{"compound": "hydrogenated amorphous silicon carbon nitride (SiCN:H) with 39 at.% H (model composition Si₃₆N₂₂C₂₈H₅₄)", "system": "reaction Si-H + HCl → Si-Cl + H2 of one molecule with one Si-H bond, at one 1.5 Å bond picked as typical, with the attacked Si bonded to 1 H, 1 N and 2 C, and the leaving H to 1 Si, in the product", "method": "r2SCAN+rVV10", "remark": "the glass is a bond-switching model", "net Bader charge of the silicon atom under attack [e]": 2.82, "QTAIM charge of the molecule's Cl atom [e]": -0.78}